DFT-r2SCAN run on GeO8Si2Ti [Immm, no. 71] finished: minimum optical phonon frequency ω_min at the Γ point (imaginary modes negative) = 130.4 cm^-1, ε∞ (isotropic average) = 4.378, directionally averaged long-wavelength refractive index = 2.092
DFT-HSE06 run on GePdTi [P-62m, no. 189] finished: minimum optical phonon frequency ω_min at the Γ point (imaginary modes negative) = 82.67 cm^-1
DFT-HSE06 run on Ge3Si2 [I41/amd] finished: minimum optical phonon frequency ω_min at the Γ point (imaginary modes negative) = 70.96 cm^-1
DFT-HSE06 run on Ag4SbSn [P4/mmm, no. 123], (110)-plane biaxial strain: +1.5%, cell clamped out of plane finished: minimum optical phonon frequency ω_min at the Γ point (imaginary modes negative) = 39.63 cm^-1
DFT (LDA) run on In2SnTe [I-42d, no. 122] finished: minimum optical phonon frequency ω_min at the Γ point (imaginary modes negative) = 34.30 cm^-1
DFT-r2SCAN run on Al4Ru2Sc3Ti3 [I4/mmm, no. 139] finished: minimum optical phonon frequency ω_min at the Γ point (imaginary modes negative) = 126.3 cm^-1
DFT-HSE06 run on B2Ga [P6/mmm, no. 191] finished: minimum optical phonon frequency ω_min at the Γ point (imaginary modes negative) = 110.4 cm^-1
DFT-HSE06 run on TaNbCrRu [P4mm] finished: minimum optical phonon frequency ω_min at the Γ point (imaginary modes negative) = 117.3 cm^-1
PET-OMAD-S (machine-learned potential) run on BaCuGaPd [R3m, no. 160], +1.5% isotropic strain within the (0001) plane finished: minimum optical phonon frequency ω_min at the Γ point (imaginary modes negative) = 45.48 cm^-1
DFT-PBEsol run on CuGeInSeTe3 [P1, no. 1] finished: minimum optical phonon frequency ω_min at the Γ point (imaginary modes negative) = 53.79 cm^-1
SevenNet-l3i5 (machine-learned potential) run on Ag2AuMg3Pd6 [C2/m, no. 12] finished: minimum optical phonon frequency ω_min at the Γ point (imaginary modes negative) = 57.94 cm^-1
DFT-PBEsol run on Al5As2Ga2Sb5 [R3m, no. 160], +2.4% [0001] uniaxial strain, lateral dimensions fixed finished: minimum optical phonon frequency ω_min at the Γ point (imaginary modes negative) = 28.80 cm^-1
optB88-vdW run on NiPtTe4 [C2/m, no. 12] finished: minimum optical phonon frequency ω_min at the Γ point (imaginary modes negative) = 60.38 cm^-1
SevenNet-l3i5 (machine-learned potential) run on AuNi3Sn2 [P6/mmm, no. 191] finished: minimum optical phonon frequency ω_min at the Γ point (imaginary modes negative) = 47.84 cm^-1
PET-OMat-S (machine-learned potential) run on Au2BaSb2 [P2_1/m, no. 11] finished: minimum optical phonon frequency ω_min at the Γ point (imaginary modes negative) = 24.36 cm^-1
BLYP run on AuBaMg [P-6m2, no. 187] finished: minimum optical phonon frequency ω_min at the Γ point (imaginary modes negative) = 54.21 cm^-1
DFT-HSE06 run on ScSi [Cmcm, no. 63], keeping the YSi lattice finished: minimum optical phonon frequency ω_min at the Γ point (imaginary modes negative) = 149.2 cm^-1
DFT-r2SCAN run on CuInNbNi [F-43m, no. 216], keeping the HfNiCuIn lattice finished: minimum optical phonon frequency ω_min at the Γ point (imaginary modes negative) = 118.8 cm^-1
SevenNet-l3i5 (machine-learned potential) run on AlCo [P2_13, no. 198] finished: minimum optical phonon frequency ω_min at the Γ point (imaginary modes negative) = 154.3 cm^-1
HSEsol run on AuGa2LaZn [I-4m2, no. 119] finished: minimum optical phonon frequency ω_min at the Γ point (imaginary modes negative) = 46.23 cm^-1
PET-OMat-S (machine-learned potential) run on C2N2TaZr3 [R-3m, no. 166] finished: minimum optical phonon frequency ω_min at the Γ point (imaginary modes negative) = 105.9 cm^-1
PET-OMat-S (machine-learned potential) run on Al2GaZr [I4/mmm, no. 139] finished: minimum optical phonon frequency ω_min at the Γ point (imaginary modes negative) = 90.25 cm^-1
DFT-r2SCAN run on Au2Cu3 [I4/mmm] finished: minimum optical phonon frequency ω_min at the Γ point (imaginary modes negative) = 78.90 cm^-1
DFT-r2SCAN run on NbPt4 [I4/m, no. 87] finished: minimum optical phonon frequency ω_min at the Γ point (imaginary modes negative) = 97.28 cm^-1
PET-OMAD-S (machine-learned potential) run on CaCu2In [Fm-3m, no. 225] finished: minimum optical phonon frequency ω_min at the Γ point (imaginary modes negative) = 77.94 cm^-1
PET-OMAD-S (machine-learned potential) run on AuHfPdPt [I-4m2, no. 119] finished: minimum optical phonon frequency ω_min at the Γ point (imaginary modes negative) = 104.9 cm^-1
DFT-r2SCAN run on CGe4Si3 [Pm, no. 6] finished: minimum optical phonon frequency ω_min at the Γ point (imaginary modes negative) = 64.67 cm^-1
PET-OMAD-S (machine-learned potential) run on SrPb5Se6 [C2/m], at 1.5 GPa finished: minimum optical phonon frequency ω_min at the Γ point (imaginary modes negative) = 39.60 cm^-1
rVV10 run on C2Ca2La [R-3m, no. 166] finished: minimum optical phonon frequency ω_min at the Γ point (imaginary modes negative) = 41.19 cm^-1
DFT-HSE06 run on CGe2Si5 [I-42m, no. 121], [110], [001] shear strain component = +0.75% finished: minimum optical phonon frequency ω_min at the Γ point (imaginary modes negative) = 155.5 cm^-1
HISS run on NiPdSn [P4/nmm, no. 129] finished: minimum optical phonon frequency ω_min at the Γ point (imaginary modes negative) = 62.88 cm^-1
MACE-MPA-0 (machine-learned potential) run on HgMg2Te6Zn3 [P3m1, no. 156], keeping the Cd2HgZn3Te6 lattice finished: minimum optical phonon frequency ω_min at the Γ point (imaginary modes negative) = 20.55 cm^-1